First-principles data

CHCHCHC* → CHCHC* + CH* on Rh(111)
functional: rev-vdW-DF2
length of the breaking C-C bond at the TS: 1.94 Å
TS imaginary mode frequency with a frozen slab (absolute value): 461 1/cm
net adsorbate charge at the transition state from Bader analysis: -0.61 e
ZPVE correction to the forward barrier height: -0.06 eV

amorphous Ga-Zn mixed oxide with a molar Ga-to-Zn ratio of 2:1, O atom (bonded to 3 Ga at 1.80 to 2.17 Å), defect-free, quenched sample 1
functional: DFT (r2SCAN)
remark: such values missed their lab check; a learned potential made the glass
¹⁷O quadrupole coupling C_Q (eQV_zz/h): 5.35 MHz
quadrupolar asymmetry: 0.50

electron-attachment-induced OH loss from gas-phase ScH2(OH) giving ScH2⁻
functional: ωB97M-V//ωB97X-D3(BJ)
remark: not checked against measurements; spin-contaminated
thermochemical threshold at 0 K: 4.91 eV

2H-AlN, V_{N}, net spin 0 μB at charge +1 and 1 μB at charge 0
functional: DD-r2SCAN
remark: from an extrapolated curve; such barriers missed their lab check, and real ones can be far lower
classical electron-capture energy barrier from the crossing of the configuration-coordinate curves, initial charge +1: 0.27 eV

dissociation of adsorbed cyclo[CH(SiI2)CHCHCHCH] into adsorbed Cp and adsorbed SiI2 on Ru/Si-terminated CsCl-type RuSi(110)
functional: RPBE//rev-vdW-DF2
barrier height from the adsorbed reactant to the transition state: 0.78 eV

an isolated pair of neutral Ne and I atoms, lowest electronic state found, head-on collision, by centre-of-mass energy
functional: scalar-relativistic r2SCAN
remark: not checked against measurements
minimum approach distance at an energy of 1000 eV: 0.505 Å
minimum approach distance at an energy of 3000 eV: 0.3355 Å

O-adsorbed TiN(100) (θ = 5.6 O/nm², initially adsorbate-free surface), removal of one surface atom as Ti(g), 0.71 nm² cell
functional: RPBE//r2SCAN+rVV10
remark: not checked against measurements; a rebuilt layer, which a real surface needn't reach; an upper bound
removal energy of the most easily removed site found, with surface species providing any ligands: 10.72 eV

CHNH/Mo(321)
functional: optB88-vdW//rev-vdW-DF2
remark: the same calculation in rev-vdW-DF2 missed its lab check
ΔEf (vs. CH4(g), NH3(g), H2(g)): 0.08 eV

MoSi2 (I4/mmm, #139), isolated [100] wire in vacuum, 0.8 nm in diameter,, 12 atoms per repeat, as Mo4Si8
functional: RPBE on rescaled r2SCAN geometries
g(EF), electronic density of states per atom at the Fermi level: 0.804 states/(eV atom)

centrosymmetric orthorhombic (Pbcn) HfO2 with Pb dopants on 6.25% of the metal sites and dopant-compensating vacancies on 3.12% of the O sites, stress-free, one quasi-random Hf30Pb2O62 cell
functional: HSE06 on r2SCAN+rVV10 geometries
remark: not checked against measurements
ΔE relative to the polar Pca2_1 phase: 16.7 meV per formula unit

gas-phase abstraction Si(CH3)3(N(CH3)2) + CH3 → Si(CH3)3(N(CH2)(CH3)) + CH4
functional: ωB97X-D3(BJ)
molar reaction entropy ΔrS at T = 298 K and p = 1 bar: 1.1 J/(mol K)
ΣZPE(products) − ΣZPE(reactants): 3.8 kJ/mol

monoclinic ZrO2 (P21/c), Ge on Zr's site, net spin 1 μB at charge -1 and 0 μB at charge -2
functional: hybrid DFT (HSE06)
remark: one charge is never the lowest (negative U); such barriers missed their lab check, and real ones can be far lower
classical electron-capture energy barrier from the crossing of the configuration-coordinate curves, initial charge -1: 0.13 eV
Eb (Marcus), electron capture, q = -1: 0.09 eV

amorphous Al2O3 with 7.2 OH per nm², bis(ethylbenzene)molybdenum adsorbed on a full inhibitor layer of butylphosphonic acid (bound by BuPO3H2 + OH* → PC4H10O3* + H2O; 5.4 per nm²), less one molecule per cell,, 1.11 nm² cell, gas at 10 Pa
functional: transition-state theory on optB88-vdW//r2SCAN+rVV10
remark: not checked against measurements; crowded by its periodic images; one patch of a glass that a learned potential made; the reference layer relaxed to a lower form; the slab has a lower form; with estimated vibrations
common logarithm of the fraction of sites occupied by the intact molecule at equilibrium at 250 °C, disregarding reactions: -3.1

bare ruthenium(0001), dicarbonyl(cyclopentadienyl)cobalt adsorbed on a full inhibitor layer of acetylacetone (enol) (bound by Hacac → C5H7O2* + ½ H2; 2.5 per nm²), less one molecule per cell,, 1.57 nm² cell
functional: r2SCAN+rVV10
nearest-neighbor distance from the molecule's H to surface Ru: 2.30 Å
elevation of the precursor's Co above the highest non-hydrogen atom of the undisturbed layer: 2.0 Å
total Bader charge of the adsorbed molecule: -0.03 e

HfO2/SiO2 on Si(001) (model 2), O atom (bonded to 1 Si at 1.60 Å and 1 Hf at 1.96 Å with an angle of 146°; 0.7 Å into the amorphous HfO2 from the SiO2/HfO2 interface nearest the channel's lower face) in a stack
functional: HSE06 ΔSCF
remark: atoms' shifts narrowly missed their lab check; one small model of the interface; includes this model's interface dipole
O 1s core-level shift (CLS) from the average BE inside the amorphous SiO2 covering the channel's upper face: -1.92 eV

neutral Si–O bond hydrolysis in Si(OSiH3)3–OSiH3 (SiO2 cluster model) in water, 3 further explicit waters, in pure water, associative path
functional: LC-ωPBE-D3(BJ)/SMD//B3LYP-D4
remark: this method missed its lab check
maximum Gibbs energy rise from the reactants or any minimum to a later transition state at 25 °C: 86.8 kJ/mol
log10 of the Eyring rate constant per bond (s⁻¹) in pure water at 25 °C: -2.4

Si–H oxidation reaction between SiH3-H and CH3C(O)OOH in water, 3 further explicit waters, etchant at 1 mol/L, one-step oxidation
functional: r2SCAN-D4/SMD//B3LYP-D4
remark: this method missed its lab check
maximum Gibbs energy rise from the reactants or any minimum to a later transition state at 25 °C: 91.4 kJ/mol
log10 k (Eyring, per bond, k in s⁻¹, 25 °C, 1 M etchant): -3.2

methylated amorphous SiO2 with 2.8 Si-CH3/nm² and 1.4 OH/nm² (model of SiOCH), reaction Ru(tmm)(CO)3 → Ru(tmm)(CO)2* + CO (Ru(tmm)(CO)3 = tricarbonyl(trimethylenemethane)ruthenium) at a full inhibitor layer of bis(dimethylamino)dimethylsilane (bound by SiMe2(NMe2)2 + H* → SiC4H12N* + C2H7N; 0.7 per nm²), 1.45 nm² cell, gas at 10 Pa
functional: transition-state theory on r2SCAN+rVV10
remark: not checked against measurements; from a constrained structure, not a true saddle; one patch of a glass that a learned potential made; the constraint may raise the top; the slab may have a lower form; with estimated vibrations
common logarithm of the net per-site reaction rate in s⁻¹ at 150 °C, competition from other reactions ignored: -26.6
common logarithm of the net per-site reaction rate in s⁻¹ at 250 °C, competition from other reactions ignored: -21.6
common logarithm of the net per-site reaction rate in s⁻¹ at 350 °C, competition from other reactions ignored: -18.2

tBuCOOH adsorbed on hydroxylated monoclinic HfO2(-111), with 2.3 terminal OH and 2.3 bridging OH per nm², coverage 0.76 per nm², intact
functional: r2SCAN+rVV10
remark: at best metastable, as a reacted form is lower in r2SCAN+rVV10
slab deformation energy: 0.50 eV
adsorbate contribution to the deformation energy: 0.52 eV
E_int between the deformed adsorbate and surface: -2.77 eV
nonlocal dispersion contribution to the adsorption energy: -0.40 eV

an O vacancy in a stack of orthorhombic Hf0.5Zr0.5O2 between W(001) electrodes, 6.8 Å from the electrode's outer plane at interface 1, in the orthorhombic Hf0.5Zr0.5O2, at a site bonded to 2 Hf + 1 Zr, 7.5×10¹³ per cm²
functional: DFT (r2SCAN)
remark: one site in one model; not checked against measurements
defect formation energy at the electrode Fermi level, referenced to O2 molecules: 6.53 eV
E_scav(O), this site → interstitial in the electrode interior (negative = exothermic): 6.14 eV
segregation energy of this site's O to the nearer interface (negative = segregation favored): 1.46 eV

amorphous Ga2O3, Ga atom (bonded to 5 O; 2.85 Å from the defect) at interstitial H (charge -1; as H on metal; nearest metals Ga at 1.6 Å, Ga at 2.8 Å, Ga at 2.9 Å, Ga at 3.0 Å and Ga at 3.2 Å)
functional: LAK on r2SCAN geometries
remark: such values missed their lab check; a learned potential made the glass; usually not the lowest form at this charge
⁷¹Ga QCC (C_Q): -13.4 MHz

bare tungsten(110), reaction Mo(C6H6)2 → Mo(C6H6)* + C6H6* at a full inhibitor layer of acetic acid (bound by AcOH → C2H3O2* + ½ H2; 7.4 per nm²), less one molecule per cell,, 1.48 nm² cell
functional: rev-vdW-DF2//r2SCAN+rVV10
remark: not checked against measurements; a lower path may exist; a structure isn't fully relaxed; a surface atom is drawn up, over an unknown barrier; from a constrained structure, not a true saddle; the inhibitors move aside, over an unknown barrier
energy of the transition state with respect to the separated reactants: 8.46 eV
transition-state energy difference between the inhibited and uninhibited surfaces (inhibited − uninhibited, each at its best site): 11.58 eV

the gas-phase dissociative electron attachment e⁻ + Bi(OH)3 → Bi(OH)2⁻ + OH
functional: ωB97M-V//ωB97X-D3(BJ)
remark: not checked against measurements
thermochemical threshold at 0 K: 1.99 eV

amorphous In-Zn mixed oxide with a molar In-to-Zn ratio of 5:1, O atom (bonded to 4 In; 3.08 Å from the defect) at an O vacancy (charge +2; the missing O was bonded to 4 In and 1 Zn; nearest metals Zn at 2.2 Å, In at 2.5 Å, In at 2.6 Å, In at 2.7 Å and In at 2.8 Å)
functional: DFT (r2SCAN)
remark: such values missed their lab check; a learned potential made the glass
¹⁷O quadrupole coupling C_Q (eQV_zz/h): -1.42 MHz
quadrupolar asymmetry: 0.80

gaseous WCl5(SMe), name: pentachloro(methanethiolato)tungsten
functional: ωB97X-D3(BJ)
E_ZPE: 1.275 eV

zinc-blende ZnSe (F-43m), Ti on Zn's site
functional: DD-RSH-CAM
remark: this method missed its lab check on levels
zero-phonon energy for hole capture at a centre of charge 0: 1.57 eV
reorganisation energy λ for hole capture by a centre of charge 0: 0.32 eV
⟨ħω⟩ (h⁺ capture, initial q = 0): 26 meV
lower-bound estimate of the Huang–Rhys parameter S for hole trapping in charge state 0: 12.1
classical NMP hole-capture barrier (initial charge state 0): 1.25 eV
photoluminescence peak energy for radiative recombination of a valence-band hole with the defect in charge state 0: 1.26 eV

amorphous InGaZnO4 with a low mass density of 5.53 g cm⁻³, O atom (bonded to 2 In and 1 Zn; 3.86 Å from the defect) at an O vacancy holding two H (charge 0; as two H on metals; the missing O was bonded to 4 In; nearest metals In at 2.1 Å, In at 2.3 Å, In at 2.3 Å, In at 2.5 Å and Zn at 3.5 Å)
functional: HSE06 on r2SCAN geometries
remark: such values missed their lab check; a learned potential made the glass; the structure isn't a minimum in HSE06
¹⁷O quadrupole coupling C_Q (eQV_zz/h): 5.45 MHz

gas-phase abstraction Ir(acac)(cod) + OH → Ir(cyclo[CH2CH2CHCHCH2CHCHCH])(acac) + H2O, acac: acetylacetonate, cod: 1,5-cyclooctadiene
functional: r2SCAN-D4//ωB97X-D3(BJ)
remark: the same calculation in ωB97M-V missed its lab check on transition metals' reaction enthalpies
molar reaction enthalpy ΔrH at T = 298 K: -119.0 kJ/mol

a free-standing (100) film of 6 cation layers cut from monoclinic (P21/c) Hf0.5Zr0.5O2, Hf and Zr in alternate planes, 1×2 cell, bare
functional: r2SCAN+rVV10
remark: not checked against measurements; the k-mesh can miss a band edge
mean IE of the two faces: 7.53 eV
electron affinity χ (two-surface average): 3.54 eV
computed E_gap (counting any surface states): 4.0 eV

reaction Al(CH3CH(CH2)CH3)3Cl* + Ni(tmeda)Cl* → Ni(CH3CH(CH2)CH3)(tmeda)Cl* + Al(CH3CH(CH2)CH3)2Cl* on Al/Ni-terminated NiAl(110), tmeda: tetramethylethylenediamine
functional: harmonic transition-state theory on optB88-vdW//rev-vdW-DF2
remark: the same calculation in rev-vdW-DF2 missed its lab check on barriers; only an estimate, as no saddle converged; further bonds break past the saddle
log10 of the forward reaction rate per site in s⁻¹ at unit coverages and 200 °C: -8.7
log10 of the forward reaction rate per site in s⁻¹ at unit coverages and 300 °C: -4.8
log10 of the forward reaction rate per site in s⁻¹ at unit coverages and 400 °C: -2.0
log10 of the site-normalized backward rate constant in s⁻¹ at unit coverages, 300 °C: -2.4

gas-phase dissociative ionization e⁻ + YMeCl2 → YCl2⁺ + CH3 + 2 e⁻
functional: B2GP-PLYP-D3(BJ)//ωB97X-D3(BJ)
remark: not checked against measurements
thermochemical threshold at 0 K: 9.41 eV

In-Ga-Zn oxide (amorphous, 1:1:2 metal atomic ratio), O atom (bonded to 2 In and 2 Zn; 2.96 Å from the defect) at an O vacancy holding two H (charge +2; as one H on metal and a hydroxyl; the missing O was bonded to 1 In, 1 Ga and 2 Zn; nearest metals In at 2.0 Å, Zn at 2.2 Å, Zn at 2.4 Å, Ga at 2.6 Å and Zn at 3.5 Å)
functional: DFT (r2SCAN)
remark: such values missed their lab check; a learned potential made the glass; includes a lasting rearrangement of the glass
¹⁷O quadrupole coupling C_Q (eQV_zz/h): -2.95 MHz
quadrupolar asymmetry: 0.58